First-principles data

When Li on Si's site in GeSi3 in P-4m2 (an ordered alloy, on the 2g site with 2 Si + 2 Ge neighbours at a mean 2.38 Å) is calculated with HSE06 (remark: a charge may not be stable; this method missed its lab check), the (+/0) thermodynamic transition level above the valence band edge is 0.10 eV, the (+/0) thermodynamic transition level below the conduction band edge is 0.83 eV, the (0/-) thermodynamic transition level above the valence band edge is 0.61 eV, the (0/-) thermodynamic transition level below the conduction band edge is 0.32 eV, the (-/2-) thermodynamic transition level above the valence band edge is 0.71 eV and the (-/2-) thermodynamic transition level below the conduction band edge is 0.21 eV.
When Sc-doped wurtzite GaN with Sc on 33.3% of cation sites ((0001) film at +2% biaxial strain, one quasi-random Ga32Sc16N48 cell, uniform polarization reversal through the layered hexagonal structure) is calculated with r2SCAN+rVV10, the transition-state volume per cation is 22.99 Å^3, the axial ratio c/a at the transition state is 1.393 and the calculated band gap Eg (at the transition state) is 2.28 eV.
We ran DD-RSH-CAM on a tungsten interstitial defect in trigonal Te in #152 (remark: an unsure finite-size correction; a lower state may be missing; this method missed its lab check on levels) and found that its 0–0 transition energy for hole capture starting from charge state 0 is 0.24 eV, its lattice relaxation energy for hole capture by the 0 charge state is 0.12 eV, its average vibrational quantum for hole capture by a center of charge 0 is 13 meV, its lower limit of the Huang-Rhys parameter for hole capture at q = 0 is 9.1 and its classical barrier for nonradiative hole capture in charge state 0 is 0.03 eV.
When the gas-phase dissociative electron attachment e⁻ + MoOCl(OiPr) → MoO(OiPr) + Cl⁻ is calculated with B2GP-PLYP-D3(BJ)//ωB97X-D3(BJ) (remark: not checked against measurements), the thermodynamic threshold energy at 0 K is 0.88 eV.
When wurtzite AlN with Mg on 4.17% of the cation sites and Hf on 4.17% of the cation sites (stress-free, one quasi-random Al44Mg2Hf2N48 cell) is calculated with r2SCAN+rVV10, the Q_Bader(Al), mean is 2.50 e, the Q_Bader(Mg), mean is 1.69 e, the Q_Bader(Hf), mean is 2.34 e and the Q_Bader(N), mean is -2.46 e.
When CH3CHO on Co(0001) is calculated with detailed balance with unit sticking on optB88-vdW//rev-vdW-DF2 (remark: the same calculation in rev-vdW-DF2 missed its lab check on binding energies), the log10 of the desorption rate constant in s⁻¹ at 200 °C is 8.0, the log10 of the desorption rate constant in s⁻¹ at 300 °C is 9.6 and the log10 of the desorption rate constant in s⁻¹ at 400 °C is 10.8.
When a free-standing (001) film of 6 cation layers cut from monoclinic (P21/c) HfO2 (2×1 cell, bare) is calculated with HSE06 on r2SCAN+rVV10 geometries (remark: not checked against measurements), the surface energy γ (mean of both faces) is 1.61 J m⁻², the E − E(bulk monoclinic P21/c) is 442.0 meV per cation and the size of the vacuum-level shift from one face to the other is 0.00 eV.
When indium replacing aluminum in w-AlN (neutral) is calculated with r2SCAN, the on-site IFC of In (softest axis) is 19.2 eV/Å², the intermediate principal value of the onsite force-constant tensor Φii of the indium atom is 21.4 eV/Å² and the on-site IFC of In (stiffest axis) is 21.4 eV/Å².
When Tl5La3 in #63 (r2SCAN structure, axes b < a < c) is calculated with LAK, the Sharvin conductance per unit area through the (111) plane is 0.232 ×10¹⁵ S/m².
When the reaction [C4H9O3P]H* + MoO2Cl2 → [C4H9O3P]MoO2Cl* + HCl at a full inhibitor layer of butylphosphonic acid (bound by BuPO3H2 + H* → PC4H10O3* + H2; 5.1 per nm²) on Si(100)-(2×1) with H-Si-Si-H surface dimers (one H per dimer atom) (1.18 nm² cell, gas at 10 Pa) is calculated with transition-state theory on optB88-vdW//r2SCAN+rVV10 (remark: not checked against measurements; from a constrained structure, not a true saddle; the products lie above the transition state; with estimated vibrations), the Arrhenius activation energy of the surface reaction starting from the adsorbed state at 400 °C is 1.44 eV, the common logarithm of the forward reaction rate coefficient (per second, from the adsorbed state) at 400 °C is 1.5 and the log10 of the reaction probability at 400 °C is -13.2.
When the reaction of CuCl with CH3OH to form Cu(CH3O) and HCl in the gas phase is calculated with ωB97X-D3(BJ), the ΔS of reaction at 1 bar and 298 K is -1.7 J/(mol K) and the ΔZPVE from reactants to products is -12.9 kJ/mol.
We ran ωB97M(2)//PBE0-D3(BJ) on the gas-phase reaction Ge(NEtMe)2 → Ge(NEtMe) + NEtMe (remark: not checked against measurements) and found that its BDE at 298 K is 293.9 kJ/mol.
When the reaction AlH(CH3)2* → Al(CH3)2* + H* on Al-terminated Al3Ta(110) is calculated with rev-vdW-DF2 (remark: this method puts whole depositions too far uphill), the energy change of the surface reaction, each species adsorbed on its own is 0.65 eV.
We ran PBEsol + a Boltzmann size-effect model on Au2Nb in #191 ((0001) top surface, current in that plane and perpendicular to [11-20], single crystal with fully diffuse surfaces) (remark: not checked against measurements; its bulk resistivity comes from a calculation that missed its lab check; the phonons aren't converged; the lattice has imaginary phonons at 295 K in one or more functionals) and found that its electrical resistivity as a 5 nm thin film at 295 K is 47.4 micro-ohm cm, its electrical resistivity as a 10 nm thin film at 295 K is 36.7 micro-ohm cm and its electrical resistivity as a 20 nm thin film at 295 K is 30.5 micro-ohm cm.
When antimony replacing zirconium in baddeleyite (ZrO2) (charge 0, spin 1/2, about C1 symmetry, nucleus: O with 3 Zr at 2.16 to 2.28 Å and 1 Sb at 2.23 Å, 2.23 Å from the atom with the most spin) is calculated with HSE06 (remark: this charge is never the stable one), the ¹⁷O Fermi contact term is -48.8 MHz, the anisotropic ¹⁷O hyperfine coupling constant b (A∥ = a + 2b) is -14.3 MHz, the quadrupolar coupling constant χ of oxygen-17 is -2.23 MHz, the ηQ is 0.21, the integrated spin magnetization in the atom's Voronoi volume is 0.095 electrons and the integrated s spin density inside the atomic PAW sphere is 0.006 electrons.
When an In atom (with a share of the trapped electrons; neighbours O at 2.15, 2.18 and 2.18 Å; nearest metal In at 3.07 Å; 2.86 Å from the defect) at interstitial H (charge -1; as a hydroxyl; nearest metals Zn at 2.4 Å, Zn at 2.5 Å, In at 2.5 Å, Zn at 2.5 Å and In at 2.9 Å) in amorphous In-Ga-Zn oxide (In:Ga:Zn = 5:1:6) is calculated with HSE06 on r2SCAN geometries (remark: such values missed their lab check, which had only other elements; a learned potential made the glass; metals trap two of the electrons, and in HSE06 such forms are almost never as stable as charge +1; includes a lasting rearrangement of the glass; the sign means little, as η is near 1), the ¹¹⁵In quadrupolar coupling constant C_Q is -375 MHz and the asymmetry parameter η of the electric field gradient tensor is 0.90.
We ran rev-vdW-DF2 on r2SCAN+rVV10 geometries on one Bi atom on free-standing pristine monolayer 1H-MoTe2 (remark: not checked against measurements; assumes that the spin changes freely) and found that its permeation barrier across the sheet, referenced to the landing site is 1.85 eV.
When the reaction HfCl4 → HfCl3* + Cl* at a full inhibitor layer of CF3COOH (bound by CF3COOH → C2OF3* + O* + ½ H2; 3.4 per nm²), less one molecule per cell, on clean W(110) (1.48 nm² cell) is calculated with optB88-vdW//r2SCAN+rVV10 (remark: not checked against measurements; an unconfirmed saddle), the ETS − E(separated reactants) is -1.55 eV and the transition-state destabilization by the inhibitor (positive if raised), inhibited minus uninhibited surface at their respective best sites is 0.90 eV.
When the gas-phase abstraction WO2Cl2 + SiH3 → WO2Cl + SiH3Cl is calculated with ωB97X-D3(BJ), the ΔS of reaction at 1 bar and 298 K is 18.2 J/(mol K) and the ΔZPVE from reactants to products is 7.4 kJ/mol.
When an In atom (bonded to 6 O; 3.87 Å from the defect) at an O vacancy holding two H (charge +2; as one H on metal and a hydroxyl; the missing O was bonded to 2 In and 1 Ga; nearest metals Ga at 1.9 Å, In at 2.0 Å, In at 2.3 Å, Ga at 3.3 Å and Zn at 3.6 Å) in InGaZnO4 (amorphous, quench rate = 3 K/ps) is calculated with LAK on r2SCAN geometries (remark: such values missed their lab check, which had only other elements; a learned potential made the glass), the ¹¹⁵In quadrupolar coupling constant C_Q is 192 MHz.
When the gas-phase reaction Zn(iPrCp)2 → Zn(iPrCp) + iPrCp is calculated with a collision-limit estimate on CCSD(T)//PBE0-D3(BJ) (remark: not checked against measurements), the common logarithm of an upper bound on the high-pressure-limit rate constant in s⁻¹ at 200 °C is -8.0, the common logarithm of an upper bound on the high-pressure-limit rate constant in s⁻¹ at 300 °C is -2.8 and the common logarithm of an upper bound on the high-pressure-limit rate constant in s⁻¹ at 400 °C is 0.9.
We ran r2SCAN+rVV10 on anatase TiO2 with 1 Ca for Ti and 2 interstitial H in 8 formula units (lowest arrangement found, stress-free, space group P1, the ideal anatase cell's axes a ≤ b) (remark: not checked against measurements; the cell is polar, so this may be a frozen ferroelectric's response; includes local shifts around the defects) and found that its ionic contribution to the polarization based on formal charges is 7.5 μC/cm².
When the recoil ejection of O from the surface of initially bare TiN(100), then modified (N replaced by O: 8.4 per nm²) (kick along the outward normal to the O atom, which has 5 O-Ti bonds to the surface and lies 0.18 Å below the highest atom, 0.71 nm² cell at 0 K) is calculated with RPBE on r2SCAN geometries (remark: not checked against measurements), the rigid dissociation energy for loss of neutral O (no atoms relaxed) is 7.74 eV.
When antipolar orthorhombic (Pbca) ZrO2 with Y on 6.25% of the cation sites and compensating vacancies on 1.56% of the O sites (clamped to the polar phase's (111) plane at 0% biaxial strain, in its own lowest orientation, one quasi-random Zr30Y2O63 cell) is calculated with r2SCAN+rVV10, the volume per cation site is 34.07 Å^3 and the σin-plane, mean (+ tensile, − compressive) is 0.5 GPa.